Calculated properties

loss of H⁺ from [Cd(C₂H₄NO₂)(H₂O)₄]⁺ with uptake of H₂O, giving neutral [Cd(C₂H₄NO₂)(OH)(H₂O)₄] in aqueous solution, ligand, in any protonation state: glycinate by PBE0-D3(BJ)/SMD//B3LYP-D4 with no outer waters and a literature proton hydration energy (remark: the same calculation in ωB97M-V/SMD missed its lab check; the method's mean absolute error on like measurements is 4.1 log units) => pKa at 25 °C 16.8
the aqueous equilibrium [Au(C5H7O2)(H2O)3]²⁺ ⇌ [Au(C5H7O2)(OH)(H2O)2]⁺ + H⁺, ligand, in any protonation state: acetylacetonate by PBE0-D3(BJ)/SMD//B3LYP-D4 with no outer waters and a literature proton hydration energy (remark: the same calculation in ωB97M-V/SMD missed its lab check; the method's mean absolute error on like measurements is 4.1 log units; a structure keeps a stray imaginary mode) => pKa at 25 °C -7.8
loss of H⁺ from [Sr(H₃SiO₄)(H₂O)₆]⁺ with uptake of H₂O, giving neutral [Sr(H₃SiO₄)(OH)(H₂O)₆] in aqueous solution, ligand, in any protonation state: silicate by ωB97M-V/SMD//B3LYP-D4 with no outer waters and a literature proton hydration energy (remark: this method missed its lab check; the method's mean absolute error on like measurements is 4.1 log units) => pKa at 25 °C 14.9, standard Gibbs energy of reaction at 25 °C 84.9 kJ/mol
loss of H⁺ from the monoanion C₄H₅O₅⁻ to form the dianion C₄H₄O₅²⁻ in water, ligand, in any protonation state: L-malate by r2SCAN-D4/SMD//B3LYP-D4 with no outer waters and a literature proton hydration energy (remark: the same calculation in ωB97M-V/SMD missed its lab check; the method's mean absolute error on like measurements is 3.4 log units) => pKa at 25 °C 8.1
the aqueous equilibrium [Au(C3H4N2)(H2O)]⁺ ⇌ [Au(C3H4N2)(OH)] + H⁺, ligand, in any protonation state: pyrazole by ωB97M-V/SMD//B3LYP-D4 with 12 explicit outer waters plus a DLPNO-CCSD(T) correction found without them (remark: the same calculation in ωB97M-V/SMD missed its lab check; the method's mean absolute error on like measurements is 1.9 log units) => pKa at 25 °C 5.0
dissociation of aqueous [Co(C₅H₇O₂)(H₂O)₄]²⁺ into [Co(C₅H₇O₂)(OH)(H₂O)₃]⁺ and H⁺, ligand, in any protonation state: acetylacetonate by r2SCAN-D4/SMD//B3LYP-D4 with 12 explicit outer waters (remark: the same calculation in ωB97M-V/SMD missed its lab check; the method's mean absolute error on like measurements is 2.6 log units) => pKa at 25 °C 4.8
the aqueous equilibrium [Y(C2HO4)(H2O)6]²⁺ + H2O ⇌ [Y(C2O4)(H2O)7]⁺ + H⁺, ligand, in any protonation state: oxalate by ωB97M-V/SMD//B3LYP-D4 with 12 explicit outer waters (remark: this method missed its lab check; the method's mean absolute error on like measurements is 1.6 log units) => pKa at 25 °C -2.7, standard Gibbs energy of reaction at 25 °C -15.6 kJ/mol
aqueous acid–base equilibrium [Pb(C₄H₄O₆)(H₂O)₂] ⇌ H⁺ + [Pb(C₄H₃O₆)(H₂O)₂]⁻, ligand, in any protonation state: L-tartrate by r2SCAN-D4/SMD//B3LYP-D4 with 12 explicit outer waters (remark: the same calculation in ωB97M-V/SMD missed its lab check; the method's mean absolute error on like measurements is 2.6 log units) => pKa at 25 °C 3.9
aqueous-phase deprotonation [TiO(C₄H₆O₆)(H₂O)₄]²⁺ → [Ti(C₄H₅O₆)(OH)₂(H₂O)₂]⁺ + H⁺ + H₂O, ligand, in any protonation state: L-tartrate by r2SCAN-D4/SMD//B3LYP-D4 with 12 explicit outer waters (remark: the same calculation in ωB97M-V/SMD missed its lab check; the method's mean absolute error on like measurements is 2.6 log units) => pKa at 25 °C -4.6
aqueous-phase conversion of [Au(HSO₄)(OH)(H₂O)₂]⁺ to [Au(SO₄)(OH)(H₂O)₂] with release of H⁺, ligand, in any protonation state: sulfate by LC-ωPBE-D3(BJ)/SMD//B3LYP-D4 with no outer waters and a literature proton hydration energy (remark: the same calculation in ωB97M-V/SMD missed its lab check; the method's mean absolute error on like measurements is 4.1 log units) => pKa at 25 °C -8.5
aqueous acid–base equilibrium [Ru(SO₄)(H₂O)₅] ⇌ H⁺ + [Ru(SO₄)(OH)(H₂O)₄]⁻, ligand, in any protonation state: sulfate by ωB97M-V/SMD//B3LYP-D4 with 12 explicit outer waters (remark: this method missed its lab check; the method's mean absolute error on like measurements is 1.6 log units) => pKa at 25 °C 9.0, standard Gibbs energy of reaction at 25 °C 51.6 kJ/mol
the aqueous equilibrium [Sr(C6H5O2)(H2O)7]⁺ ⇌ [Sr(C6H4O2)(H2O)6] + H2O + H⁺, ligand, in any protonation state: catecholate by PBE0-D3(BJ)/SMD//B3LYP-D4 with 12 explicit outer waters (remark: the same calculation in ωB97M-V/SMD missed its lab check; the method's mean absolute error on like measurements is 2.2 log units) => pKa at 25 °C 5.8